Sc3InO6 (Pcca), wavelength: 193, thickness: 1200, diameter: 40, bias: 3, gap: HSE06, bands: semilocal / a photodiode's simulation (drift-diffusion, with HSE06's gap and AMSET on r2SCAN's bands) / photodiode bandwidth 13.19 GHz / quantum efficiency at 193 nm 100 % / bandwidth-efficiency product 13.19 GHz / saturation current density 2182.6 A/cm²
CsGa5Sb6 (Pnn2), wavelength: 670, thickness: 2000, diameter: 20, bias: 3, gap: HSE06, bands: semilocal / a photodiode's simulation (drift-diffusion, with HSE06's gap and AMSET on r2SCAN's bands) / photodiode bandwidth 4.13 GHz / quantum efficiency at 670 nm 100 % / bandwidth-efficiency product 4.13 GHz / saturation current density 258.9 A/cm²
ordered RuTe1.75Se0.25 (R3), wavelength: 670, thickness: 2500, diameter: 30, bias: 5, gap: HSE06, bands: semilocal / a photodiode's simulation (drift-diffusion, with HSE06's gap and AMSET on r2SCAN's bands) / photodiode bandwidth 8.16 GHz / quantum efficiency at 670 nm 100 % / bandwidth-efficiency product 8.12 GHz / saturation current density 1602.3 A/cm²
K3NaSn4O6 (R3), wavelength: 580, thickness: 600, diameter: 10, bias: 0.5, gap: HSE06, bands: semilocal / a photodiode's simulation (drift-diffusion, with HSE06's gap and AMSET on r2SCAN's bands) / photodiode bandwidth 13.49 GHz / quantum efficiency at 580 nm 93 % / bandwidth-efficiency product 12.61 GHz / saturation current density 2586.2 A/cm²
Sr3Ca6Sn2GeS12 (P3m1), wavelength: 580, thickness: 500, diameter: 5, bias: 0, gap: HSE06, bands: semilocal / a photodiode's simulation (drift-diffusion, with HSE06's gap and AMSET on r2SCAN's bands) / photodiode bandwidth 26.62 GHz / quantum efficiency at 580 nm 100 % / bandwidth-efficiency product 26.51 GHz / saturation current density 3554.7 A/cm²
ordered CdSe0.25S0.75 (Pmn21) / a photodiode's simulation (drift-diffusion, with HSE06's gap and AMSET on r2SCAN's bands) / photodiode bandwidth 32.21 GHz / bandwidth-efficiency product 31.74 GHz / saturation current density 5591.5 A/cm² / quantum efficiency at 405 nm 99 %
Sc3GaO6 (R-3) / a photodiode's simulation (drift-diffusion, with HSE06's gap and AMSET on r2SCAN's bands) / photodiode bandwidth 4.17 GHz / bandwidth-efficiency product 3.90 GHz / saturation current density 1530.6 A/cm² / quantum efficiency at 193 nm 94 %
α-germanium(II) selenide, wavelength: 670, thickness: 2500, diameter: 30, bias: 5, gap: HSE06, bands: semilocal / a photodiode's simulation (drift-diffusion, with HSE06's gap and AMSET on r2SCAN's bands) / photodiode bandwidth 4.18 GHz / quantum efficiency at 670 nm 96 % / bandwidth-efficiency product 4.03 GHz / saturation current density 967.7 A/cm²
MgSnN2 (magnesium tin nitride) (P21/c), wavelength: 470, thickness: 500, diameter: 20, bias: 1.2, gap: HSE06, bands: semilocal / a photodiode's simulation (drift-diffusion, with HSE06's gap and AMSET on r2SCAN's bands) / photodiode bandwidth 38.75 GHz / quantum efficiency at 470 nm 94 % / bandwidth-efficiency product 36.24 GHz / saturation current density 8110.4 A/cm²
K2PdP2 (Cmcm), wavelength: 630, thickness: 500, diameter: 5, bias: 0, gap: HSE06, bands: semilocal / a photodiode's simulation (drift-diffusion, with HSE06's gap and AMSET on r2SCAN's bands) / photodiode bandwidth 1.99 GHz / quantum efficiency at 630 nm 20 % / bandwidth-efficiency product 0.40 GHz / saturation current density 558.9 A/cm²
MgGe4S2 (P-3m1) / a photodiode's simulation (drift-diffusion, with HSE06's gap and carriers and r2SCAN's spectrum) / photodiode bandwidth 31.61 GHz / bandwidth-efficiency product 30.80 GHz / saturation current density 3335.5 A/cm² / quantum efficiency at 850 nm 97 %
Ba2SrCaIn2Sb2O12 (P1), wavelength: 266, thickness: 1200, diameter: 40, bias: 3, gap: HSE06, bands: semilocal / a photodiode's simulation (drift-diffusion, with HSE06's gap and AMSET on r2SCAN's bands) / photodiode bandwidth 8.07 GHz / quantum efficiency at 266 nm 100 % / bandwidth-efficiency product 8.07 GHz / saturation current density 1395.2 A/cm²
MgSn2O5 (P-1), wavelength: 266, thickness: 1000, diameter: 30, bias: 2, gap: HSE06, bands: semilocal / a photodiode's simulation (drift-diffusion, with HSE06's gap and AMSET on r2SCAN's bands) / photodiode bandwidth 17.74 GHz / quantum efficiency at 266 nm 100 % / bandwidth-efficiency product 17.71 GHz / saturation current density 2017.2 A/cm²
PbBi2S4 (R-3m), wavelength: 940, thickness: 800, diameter: 10, bias: 2.8, gap: HSE06, bands: hse06 / a photodiode's simulation (drift-diffusion, with HSE06's gap and carriers and r2SCAN+rVV10's spectrum) / photodiode bandwidth 12.95 GHz / quantum efficiency at 940 nm 57 % / bandwidth-efficiency product 7.36 GHz / saturation current density 15486.4 A/cm²
Pd3P2Se6S2 (P-3m1) / a photodiode's simulation (drift-diffusion, with HSE06's gap and AMSET on r2SCAN's bands) (remark: for evenly absorbed light, since the calculation absorbs none) / photodiode bandwidth 13.09 GHz / saturation current density 2462.0 A/cm²
ZrGeO4 (zirconium orthogermanate) (Cmmm), wavelength: 193, thickness: 1200, diameter: 40, bias: 3, gap: HSE06, bands: semilocal / a photodiode's simulation (drift-diffusion, with HSE06's gap and AMSET on r2SCAN's bands) / photodiode bandwidth 11.68 GHz / quantum efficiency at 193 nm 100 % / bandwidth-efficiency product 11.68 GHz / saturation current density 2677.2 A/cm²
tetragonal bismuthyl iodide, wavelength: 430, thickness: 400, diameter: 20, bias: 0.8, gap: HSE06, bands: semilocal / a photodiode's simulation (drift-diffusion, with HSE06's gap and AMSET on r2SCAN's bands) / photodiode bandwidth 5.06 GHz / quantum efficiency at 430 nm 95 % / bandwidth-efficiency product 4.79 GHz / saturation current density 6234.6 A/cm²
TiSi39C40 (Pm), wavelength: 355, thickness: 2000, diameter: 80, bias: 5, gap: HSE06, bands: semilocal / a photodiode's simulation (drift-diffusion, with HSE06's gap and AMSET on r2SCAN's bands) / photodiode bandwidth 11.00 GHz / quantum efficiency at 355 nm 84 % / bandwidth-efficiency product 9.27 GHz / saturation current density 1485.5 A/cm²
HgGe2O5 (Pbam), wavelength: 355, thickness: 2000, diameter: 80, bias: 5, gap: HSE06, bands: semilocal / a photodiode's simulation (drift-diffusion, with HSE06's gap and AMSET on r2SCAN's bands) / photodiode bandwidth 5.60 GHz / quantum efficiency at 355 nm 100 % / bandwidth-efficiency product 5.58 GHz / saturation current density 497.7 A/cm²
orthorhombic hafnium molybdate, wavelength: 213, thickness: 1000, diameter: 30, bias: 2, gap: HSE06, bands: semilocal / a photodiode's simulation (drift-diffusion, with HSE06's gap and AMSET on r2SCAN's bands) / photodiode bandwidth 2.73 GHz / quantum efficiency at 213 nm 100 % / bandwidth-efficiency product 2.73 GHz / saturation current density 348.3 A/cm²
InAl4Bi2Sb3 (R3m), wavelength: 940, thickness: 800, diameter: 10, bias: 2.8, gap: HSE06, bands: hse06 / a photodiode's simulation (drift-diffusion, with HSE06's gap and carriers and r2SCAN's spectrum) / photodiode bandwidth 102.55 GHz / quantum efficiency at 940 nm 88 % / bandwidth-efficiency product 89.74 GHz / saturation current density 35364.2 A/cm²
Y2CS (P63/mmc), wavelength: 850, thickness: 600, diameter: 5, bias: 1.2, gap: HSE06, bands: hse06, electron mobility: 120 / a photodiode's simulation (drift-diffusion from r2SCAN and HSE06, with an input set by hand) (remark: with an input set by hand) / photodiode bandwidth 21.07 GHz / quantum efficiency at 850 nm 100 % / bandwidth-efficiency product 21.05 GHz / saturation current density 8158.0 A/cm²
pyrochlore lanthanum stannate, wavelength: 193, thickness: 1200, diameter: 40, bias: 3, gap: HSE06, bands: semilocal / a photodiode's simulation (drift-diffusion, with HSE06's gap and AMSET on r2SCAN's bands) / photodiode bandwidth 11.26 GHz / quantum efficiency at 193 nm 100 % / bandwidth-efficiency product 11.26 GHz / saturation current density 1900.2 A/cm²
KZnAs (P63/mmc), wavelength: 630, thickness: 600, diameter: 10, bias: 0.5, gap: HSE06, bands: semilocal / a photodiode's simulation (drift-diffusion, with HSE06's gap and AMSET on r2SCAN's bands) / photodiode bandwidth 55.94 GHz / quantum efficiency at 630 nm 100 % / bandwidth-efficiency product 55.90 GHz / saturation current density 4832.7 A/cm²